Calculated properties

formula	symmetry	case	functional	remark	result
ordered Ga0.5Al1.5NP	P3m1, trigonal	(11-20) surface, 3.5 Å thick	PBEsol	-	E_vac − E_VBM 5.9 eV
scandium gallium arsenide Sc10Ga3As3	P-62m, hexagonal	-	HSE06	-	E_form -1.0 eV atom⁻¹
yttrium bromide (YBr3)	-	neutral Br on the Y site in a sheet, supercell size: 32 atoms	r2SCAN+rVV10	-	total spin magnetic moment of the cell 2 Bohr magnetons; max. atomic spin moment m_s 0.733 Bohr magnetons
lanthanum titanium antimonide LaTiSb2	P4/nmm, tetragonal	neutral Ti on the La site, supercell size: 32 atoms	r2SCAN+SOC	-	density of states within about 0.4 eV of the Fermi energy 0.723 states/eV per atom
magnesium rhodium selenide MgRh4Se8	F-43m, cubic	(001) surface, 5.2 Å thick	HSE06	-	theoretical band-gap energy 0.0 eV
TaNbMo2C2	P3m1	W substituting for Ta, 1 in 4	MACE-MPA-0 (machine-learned potential)	-	energy of substitution 0.9 eV
Nb6C3N	R3, rhombohedral	-	r2SCAN+SOC	-	density of states within about 0.4 eV of the Fermi energy 0.423 states/eV per atom
InGaAlP3	Cmc21	(110) surface, 3.9 Å film	r2SCAN	-	E_vac − E_VBM 5.9 eV
Ba2CaCr2O6	I4/mmm	neutral Ba vacancy, 44-atom cell, from the pure elements	SOGGA	doubtful: it includes the strain energy of another functional's geometry	energy of formation 4.4 eV
intermetallic Sc5Co4Cu	P4/mmm, tetragonal	(101) surface, 12.0 Å thick	HSE12s	-	density of states within about 0.2 eV of the Fermi energy 0.324 states/eV per atom
KRbSn2S2O	C2/m, monoclinic	-	LDA	-	directionally averaged hole effective mass (harmonic mean) 0.239 m_e
strontium antimonide Sr2Sb	I4/mmm, tetragonal	Pb replacing Sb, 1/10 substitution	SCAN	-	total spin magnetic moment of the cell 1 Bohr magnetons; max. atomic spin moment m_s 0.034 Bohr magnetons
thallium bismuth selenide Tl5BiSe4	C2/m, monoclinic	(110) surface, 8.3 Å thick	r2SCAN	-	E_vac − E_VBM 4.8 eV
ordered W1.5Mo1.5Al	R32, rhombohedral	(10-10) surface, 4.0 Å thick	PBEsol	-	surface energy 3.0 J/m2
BeAg2SiTe4	I-4	Au substituting for Ag (site 1 of 2), 1 in 16	PET-OMAD-S (machine-learned potential)	-	energy of substitution 0.2 eV
intermetallic CoCu	R-3m, rhombohedral	(0001) surface, 16.4 Å thick	HSE06	doubtful: it includes the strain energy of another functional's geometry	surface energy 1.0 J/m2